{"compound": "wurtzite Al0.67Sc0.33N(0001) film sandwiched between two Mo(110) electrodes under short-circuit boundary conditions", "system": "10 cation planes thick, ordered alloy with zigzag chains of the rarer cation, bcc Mo strained to fit the film, abrupt single-domain model", "method": "LDA on r2SCAN+rVV10 geometries", "remark": "not checked against measurements", "out-of-plane electric field E_film (negative if opposed to the polarization P) [MV/cm]": 1.6}
{"compound": "HCOO* → CO2* + H* on Rh(111) precovered with 11.9 F/nm²", "system": "1.01 nm² cell", "method": "rev-vdW-DF2", "remark": "not checked against measurements", "reaction energy relative to isolated adsorbed species, without coadsorbate interactions [eV]": -0.49}
{"compound": "electron-impact fragmentation of CH3CF=CH2 gas into the cation CH2CFCH2⁺ and the atomic anion H⁻", "system": "parent molecule: 2-fluoropropene", "method": "ωB97M-V//ωB97X-D3(BJ)", "remark": "not checked against measurements", "thermochemical onset at 0 K [eV]": 11.49}
{"compound": "bare W(110)", "system": "C atom (in C2H5O; bonded to 3 H and C) of reacted Si(OEt)4 (split into C6H15O3Si (on W) and C2H5O (on W)), coverage 0.88 per nm²", "method": "PBEsol ΔSCF on r2SCAN+rVV10 geometries", "remark": "not checked against measurements; other products may be lower", "core-level C 1s binding-energy shift (relative to C bonded to 3 H and C in gaseous Si(OEt)4, after adding the adsorbate-free surface's work function) [eV]": -0.57}
{"compound": "hydroxylated (0001) surface of α-Al2O3 with a bridging OH density of 15.3 nm⁻²", "system": "Si atom (in C3H7Cl2Si; bonded to C and 2 Cl, and to O of the surface) of the adsorbed product of the step O-H* + Si(nPr)Cl3 → O-Si(nPr)Cl2* + HCl, coverage 0.73 per nm²", "method": "HSE06 ΔSCF on r2SCAN+rVV10 geometries", "remark": "not checked against measurements; the product may have lower forms", "core-level Si 2p3/2 binding-energy shift (relative to Si bonded to C and 3 Cl in gaseous Si(nPr)Cl3) [eV]": -2.35}
{"compound": "the reaction BH2N(C(CH3)(NCH(CH3)2))(CH(CH3)2)* → BHN(C(CH3)(NCH(CH3)2))(CH(CH3)2)* + H* on Co(0001)", "method": "optB88-vdW//rev-vdW-DF2", "remark": "not checked against measurements", "reaction energy relative to isolated adsorbed species, without coadsorbate interactions [eV]": -0.03}
{"compound": "the gas-phase dissociation SbMe2(NCO) → SbMe2 + NCO", "method": "CCSD(T)//ωB97X-D3(BJ)", "remark": "not checked against measurements", "bond dissociation energy D_0 [eV]": 3.56}
{"compound": "otherwise hydrogen-covered GaN(0001) surface", "system": "reaction NH2* + H* → NH3(g) (recombinative desorption) at two neighbouring top atoms (Al-NH2 and Ga-H), H on three top atoms in four, 1.05 nm² cell", "method": "RPBE//r2SCAN+rVV10", "remark": "not checked against measurements", "reaction energy to the separated products [eV]": 2.26, "reaction energy to the adsorbed products, before desorption [eV]": 0.78, "E_des of the gaseous product [eV]": 1.49}
{"compound": "hafnium zirconium oxide HfZrO4", "space_group": "Cmmm, No. 65", "system": "interstitial Cu (Cu_i)", "method": "r2SCAN with HSE06 band edges", "remark": "a lower state may be missing", "ZPL of the conduction-band-to-defect transition (initial charge state +2) [eV]": 3.12, "lattice reorganization energy λ (e⁻ capture, initial q = +2) [eV]": 1.32, "average phonon energy for electron capture in charge state +2 [meV]": 56, "classical nonradiative multiphonon (NMP) barrier for electron capture in charge state +2 [eV]": 0.62, "emission FWHM at room temperature for electron capture in charge state +2 [eV]": 0.72}
{"compound": "In in place of one Mo atom in the top plane of the stepped Mo(321) surface", "method": "r2SCAN+rVV10 on rescaled rev-vdW-DF2 geometries", "remark": "the same calculation in rev-vdW-DF2 missed its lab check on pure metals", "energy change on replacing one molybdenum atom with indium drawn from gaseous InH3 less 3/2 H2, the removed atom going to solid molybdenum [eV]": -3.57, "energy change on moving the impurity to this site from an equivalent site 4.0 Å below the surface [eV]": -2.41}
{"compound": "amorphous La2O3 on amorphous HfO2", "system": "Hf atom (bonded to 6 O at 1.96 to 2.42 Å; 0.4 Å into the amorphous La2O3 from the interface) in a stack", "method": "r2SCAN ΔSCF on HSE06 geometries", "remark": "atoms' shifts narrowly missed their lab check; one small model of the interface; the frozen core made Hf's shifts 21% too large in test molecules; includes this model's interface dipole", "Hf 4f CLS vs. mean BE inside a-HfO2 [eV]": -0.81}
{"compound": "amorphous oxide with a metal composition of In:Ga:Zn = 1:1:2", "system": "metal with a share of the trapped electrons at an O vacancy (charge 0)", "method": "HSE06 ΔSCF on r2SCAN geometries", "remark": "not checked against measurements; a learned potential made the glass; some sites may ionize in a larger cell; most sites include a lasting rearrangement of the glass", "mean Zn 2p core-level binding-energy shift over 5 Zn sites (relative to the Zn mean in the defect-free film) [eV]": -0.19, "min. ΔBE(Zn 2p) (5 Zn sites, vs. mean Zn BE of the defect-free film) [eV]": -0.50, "Zn 2p BE shift vs. the defect-free film's Zn mean (highest of 5 sites occupied by Zn) [eV]": 0.23, "Zn 2p ΔBE spread (1σ over the 5 selected sites that are Zn) [eV]": 0.33}
{"compound": "gas-phase RuOI2 fragmenting into RuI2 and atomic oxygen", "method": "CCSD(T)//ωB97X-D3(BJ)", "remark": "not checked against measurements; some of this molecule's thresholds have a large triples correction; a ground state's spin is unsure", "bond dissociation energy D_0 [eV]": 4.65}
{"compound": "amorphous InGaZnO4 of low density (4.75 g/cm³)", "system": "8 non-hydroxyl O atoms (those within 4 Å of the defect) at interstitial H (charge +1; as a hydroxyl; nearest metals Zn at 2.4 Å, Ga at 2.5 Å, Zn at 2.7 Å, Zn at 3.3 Å and Zn at 3.3 Å)", "method": "r²SCAN", "remark": "not checked against measurements; a learned potential made the glass; includes a lasting rearrangement of the glass; without the cell's charged background, about 0.2 eV higher per unit of positive charge", "average defect-induced change in the initial-state O 1s binding energy of the same atoms [eV]": 0.15}
{"compound": "pair of neutral Hg and Tl atoms in vacuum", "system": "lowest electronic state found, spin-unrestricted", "method": "scalar-relativistic r2SCAN", "net number of unpaired spins at a separation of 0.45 Å": 1, "net number of unpaired spins at a separation of 0.5 Å": 1, "net number of unpaired spins at a separation of 0.6 Å": 3, "net number of unpaired spins at a separation of 0.7 Å": 1, "net number of unpaired spins at a separation of 0.8 Å": 1, "net number of unpaired spins at a separation of 0.9 Å": 1}
{"compound": "aqueous P2O7⁴⁻", "system": "singlet; ligand, in any protonation state: pyrophosphate", "method": "ωB97M-V/SMD//B3LYP-D4 with no outer waters", "highest occupied MO energy [eV]": -8.695, "LUMO energy level (E_LUMO, potentially a diffuse state) [eV]": 1.201, "solvation energy ΔE_solv in implicit solvent [kJ mol⁻¹]": -3196.1, "molecular dipole moment referenced to the center of mass [D]": 1.78}